Relaxed structures from a DFT study of the aqueous equilibrium [Y(C6H4O2)(H2O)6]⁺ ⇌ [Y(C6H4O2)(OH)(H2O)5] + H⁺; ligand, in any protonation state: catecholate

They can include metastable forms and fragments. Learned potentials proposed many of the starting structures.

A dissolved species (6 C, 13 H, 7 O and 1 Y atoms, singlet), relaxed in B3LYP-D4 in a continuum of water:
27
pbc="F F F"
Y 0.633 0.906 -0.903
O -1.316 0.439 0.137
C -1.423 -0.761 0.718
C -2.554 -1.187 1.429
C -2.597 -2.462 2.021
C -1.502 -3.322 1.905
C -0.359 -2.912 1.195
C -0.299 -1.645 0.598
O 0.757 -1.193 -0.089
H -3.407 -0.506 1.514
H -3.489 -2.775 2.571
H -1.528 -4.315 2.364
H 0.505 -3.579 1.099
O 0.003 0.624 -2.963
O 2.075 2.791 -1.628
O 2.872 0.011 -1.369
O -0.626 2.994 -0.633
O 1.628 1.598 1.246
H -0.65 -0.014 -3.278
H 2.86 2.579 -2.157
H 1.655 3.54 -2.08
H 2.849 -0.947 -1.209
H 3.266 0.122 -2.248
H -1.527 2.755 -0.36
H -0.731 3.587 -1.394
H 1.607 2.54 1.48
H 1.298 1.132 2.031

A dissolved species (6 C, 15 H, 8 O and 1 Y atoms, singlet), relaxed in B3LYP-D4 in a continuum of water:
30
pbc="F F F"
Y 1.115 0.537 -0.094
O 0.078 -1.484 -0.07
C -1.238 -1.485 0.165
C -2.026 -2.645 0.203
C -3.407 -2.571 0.457
C -4.011 -1.331 0.676
C -3.238 -0.156 0.64
C -1.86 -0.21 0.386
O -1.069 0.868 0.333
H -1.543 -3.612 0.031
H -4.003 -3.488 0.483
H -5.085 -1.267 0.875
H -3.702 0.821 0.809
O 1.923 0.196 1.972
O 0.805 0.102 -2.512
O 2.705 -1.309 -0.67
O 1.214 2.617 1.524
O 3.325 1.536 -0.6
O 0.744 2.648 -1.368
H 4.08 1.182 -0.104
H 1.469 1.842 2.096
H 1.34 0.606 -3.145
H 3.432 -1.419 -0.036
H 1.618 -0.553 2.501
H -0.117 2.689 -1.815
H 0.324 2.869 1.813
H 0.889 -0.825 -2.786
H 2.105 -2.057 -0.501
H 3.389 2.499 -0.509
H 0.745 3.399 -0.754

A dissolved species (6 C, 17 H, 9 O and 1 Y atoms, singlet), relaxed in B3LYP-D4 in a continuum of water:
33
pbc="F F F"
Y 1.253 0.906 0.613
O 0.415 -0.721 -0.752
C -0.841 -1.116 -0.99
C -1.387 -1.057 -2.286
C -2.7 -1.471 -2.557
C -3.497 -1.95 -1.516
C -2.978 -2.006 -0.214
C -1.665 -1.597 0.088
O -1.199 -1.625 1.343
H -0.746 -0.684 -3.091
H -3.089 -1.416 -3.578
H -4.523 -2.277 -1.706
H -3.599 -2.372 0.61
O -0.76 0.838 1.946
O 1.858 3.012 0.642
O 1.315 -1.245 1.85
O 2.111 1.379 2.879
O 2.126 0.916 -1.803
O -0.507 1.988 -0.785
O 3.577 0.178 0.497
H -1.476 1.41 1.631
H -1.071 -0.122 1.781
H 1.647 3.587 -0.106
H 1.38 -1.225 2.816
H 0.362 -1.538 1.638
H 2.666 0.721 3.327
H 2.633 2.197 2.869
H 1.787 1.656 -2.329
H 1.448 0.198 -1.884
H -1.022 2.693 -0.363
H -1.164 1.349 -1.11
H 3.865 0.042 -0.42
H 3.779 -0.65 0.961

A dissolved species (6 C, 11 H, 6 O and 1 Y atoms, singlet), relaxed in B3LYP-D4 in a continuum of water:
24
pbc="F F F"
Y 1.204 -0.343 -1.241
O -0.523 -1.405 -0.34
C -1.201 -0.772 0.63
C -2.314 -1.319 1.282
C -2.984 -0.602 2.29
C -2.541 0.672 2.65
C -1.425 1.237 2.007
C -0.742 0.538 1
O 0.325 1.017 0.351
H -2.653 -2.318 0.991
H -3.851 -1.047 2.787
H -3.057 1.235 3.433
H -1.071 2.235 2.284
O 1.78 -1.635 -2.839
O 2.674 -1.428 0.319
O 2.88 1.394 -1.335
O -0.154 0.891 -2.783
H -0.514 1.758 -2.537
H 1.894 -2.267 -3.555
H 3.273 1.639 -2.188
H 2.594 -1.193 1.257
H 3.627 -1.467 0.139
H 2.705 2.23 -0.875
H 0.075 0.952 -3.724

A dissolved species with 12 outer waters (6 C, 37 H, 19 O and 1 Y atoms, singlet), relaxed in B3LYP-D4 in a continuum of water:
63
pbc="F F F"
Y 0.046 0.823 0.173
O -2 0.038 0.876
C -2.058 -1.209 1.381
C -3.208 -1.763 1.956
C -3.192 -3.08 2.446
C -2.027 -3.847 2.359
C -0.869 -3.303 1.779
C -0.874 -1.992 1.29
O 0.188 -1.416 0.695
H -4.115 -1.156 2.014
H -4.096 -3.5 2.895
H -2.013 -4.871 2.74
H 0.048 -3.894 1.698
O -0.502 0.837 -2.004
O 1.374 2.863 -0.303
O 2.237 0.036 -0.712
O -1.283 2.809 0.646
O 1.042 1.122 2.318
H -1.419 0.534 -2.14
H 2.343 2.733 -0.235
H 1.192 3.121 -1.234
H 2.545 -0.743 -0.189
H 2.092 -0.279 -1.637
H -2.216 2.645 0.927
H -1.319 3.533 -0.035
H 0.916 2.038 2.66
H 2.002 0.886 2.41
O -2.294 -2.988 -1.935
H -1.308 -2.982 -1.852
H -2.47 -3.375 -2.805
O 2.73 -2.002 1.079
H 2.895 -2.806 0.537
H 1.736 -1.898 1.068
O 0.143 3.646 2.893
H -0.402 3.481 2.088
H 0.736 4.373 2.648
O 3.649 0.326 2.356
H 3.481 -0.543 1.93
H 3.965 0.899 1.626
O -1.411 4.716 -1.271
H -0.816 4.284 -1.933
H -0.954 5.53 -1.01
O 0.446 -2.853 -1.576
H 0.387 -2.299 -0.75
H 0.752 -2.216 -2.259
O 3.991 1.933 0.038
H 4.773 2.125 -0.501
H 3.52 1.19 -0.413
O -3.712 1.908 1.511
H -4.417 1.943 0.847
H -3.181 1.084 1.293
O 1.244 -0.711 -3.124
H 0.504 -0.086 -2.814
H 1.48 -0.461 -4.028
O -3.188 -0.344 -1.621
H -2.906 -1.275 -1.773
H -2.834 -0.141 -0.724
O 2.707 -4.176 -0.692
H 3.38 -4.161 -1.389
H 1.904 -3.767 -1.102
O 0.232 3.196 -2.792
H -0.109 2.258 -2.607
H 0.512 3.228 -3.717

A dissolved species with 12 outer waters (6 C, 39 H, 20 O and 1 Y atoms, singlet), relaxed in B3LYP-D4 in a continuum of water:
66
pbc="F F F"
Y 0.993 -0.208 0.4
O -0.375 -1.938 -0.369
C -1.689 -1.69 -0.495
C -2.613 -2.639 -0.955
C -3.966 -2.295 -1.123
C -4.4 -1 -0.827
C -3.486 -0.044 -0.354
C -2.136 -0.376 -0.183
O -1.211 0.496 0.254
H -2.26 -3.646 -1.194
H -4.673 -3.045 -1.487
H -5.451 -0.727 -0.958
H -3.813 0.972 -0.118
O 1.292 -1.706 2.098
O 1.012 0.057 -2.093
O 2.74 -1.718 -0.533
O 0.664 1.132 2.483
O 3.282 0.549 1.048
O 1.371 2.117 -0.287
H 3.708 -0.16 1.586
H 0.755 0.58 3.298
H 1.836 0.449 -2.42
H 3.357 -1.977 0.174
H 1.021 -2.602 1.845
H 0.542 2.522 -0.628
H -0.239 1.538 2.535
H 0.929 -0.83 -2.532
H 2.538 -2.559 -1.009
H 3.332 1.364 1.57
H 1.683 2.694 0.452
O 2.18 3.392 2.008
H 1.649 2.663 2.4
H 1.609 4.194 2.072
O 0.878 -0.749 4.459
H 1.72 -0.76 4.938
H 1.049 -1.255 3.596
O 0.466 -4.326 0.496
H 0.077 -3.467 0.176
H 1.161 -4.498 -0.164
O -1.746 4.54 0.891
H -1.618 4.029 0.054
H -2.534 5.086 0.754
O 3.892 -1.832 2.159
H 2.882 -1.858 2.26
H 4.27 -2.086 3.013
O -1.883 2.076 2.306
H -1.785 1.492 1.507
H -1.897 2.983 1.934
O 0.328 -2.424 -2.891
H -0.49 -2.213 -3.397
H 0.046 -2.364 -1.935
O -1.195 2.777 -1.08
H -1.302 2.506 -2.013
H -1.294 1.919 -0.573
O -1.158 1.173 -3.435
H -0.842 1.558 -4.267
H -0.347 0.837 -2.984
O -2.09 -1.439 -3.964
H -2.612 -1.697 -3.185
H -1.848 -0.499 -3.799
O 2.199 -4.095 -1.849
H 1.553 -3.699 -2.475
H 2.917 -4.45 -2.394
O 0.497 5.587 2.074
H 0.839 6.315 1.532
H -0.313 5.275 1.602

A dissolved species with 12 outer waters (6 C, 41 H, 21 O and 1 Y atoms, singlet), relaxed in B3LYP-D4 in a continuum of water:
69
pbc="F F F"
Y 0.498 0.391 -0.062
O -0.7 -1.575 0.361
C -1.941 -1.456 0.856
C -2.737 -2.557 1.201
C -4.022 -2.373 1.739
C -4.517 -1.082 1.937
C -3.735 0.03 1.584
C -2.455 -0.138 1.037
O -1.689 0.889 0.634
H -2.337 -3.563 1.046
H -4.627 -3.244 2.005
H -5.514 -0.932 2.36
H -4.118 1.046 1.721
O 0.783 0.302 2.204
O 1.738 1.293 -2.047
O 2.017 -1.517 -0.556
O 0.986 2.814 3.025
O 2.907 0.928 0.506
O 0.247 2.805 -0.245
H 3.183 0.296 1.193
H 0.933 1.846 2.75
H 2.297 2.072 -1.813
H 2.434 -1.759 0.294
H 0.002 -0.048 2.655
H -0.192 2.97 -1.111
H 0.123 3.169 2.736
H 2.346 0.638 -2.45
H 1.483 -2.296 -0.848
H 3.039 1.826 0.89
H -0.365 3.157 0.438
O -0.744 0.057 -2.168
H -1.678 -0.263 -2.122
H -0.271 -0.561 -2.784
O -1.087 2.746 -2.669
H -0.757 3.103 -3.507
H -0.898 1.777 -2.688
O 3.006 3.526 1.417
H 2.242 3.363 2.042
H 3.75 3.807 1.97
O 0.131 -3.338 -1.413
H -0.346 -2.752 -0.757
H 0.326 -4.17 -0.926
O -3.365 2.096 -1.133
H -2.734 1.742 -0.453
H -2.768 2.5 -1.792
O 0.574 -1.801 -3.674
H 1.516 -1.542 -3.605
H 0.459 -2.477 -2.969
O -3.433 -0.525 -2.062
H -3.568 0.407 -1.761
H -3.552 -1.056 -1.258
O -1.558 3.215 1.834
H -1.755 2.304 1.458
H -2.346 3.754 1.674
O 3.243 3.533 -1.375
H 3.127 3.638 -0.405
H 2.834 4.32 -1.764
O 0.614 -3.279 2.029
H 1.453 -2.802 2.2
H 0.125 -2.658 1.426
O 0.74 -5.412 0.357
H 0.779 -4.685 1.034
H 1.65 -5.733 0.276
O 2.724 -1.416 2.24
H 3.252 -1.407 3.052
H 1.967 -0.746 2.364
O 3.162 -0.914 -2.948
H 3.019 -1.239 -2.029
H 4.1 -1.044 -3.149
